Computed values

NaLiGa2Se4 [C2221], +1% uniaxial strain along [010] by r2SCAN+D3(BJ)-ATM => hole conductivity effective mass (directional harmonic mean) 0.799 m0
HfSSe [P-3m1], +3% (0001) biaxial strain by DFT-LDA => hole conductivity effective mass (directional harmonic mean) 0.252 m0, strain-induced change in total energy 16.47 meV atom⁻¹, mean in-plane stress σ∥ (positive = tensile) 4.110 GPa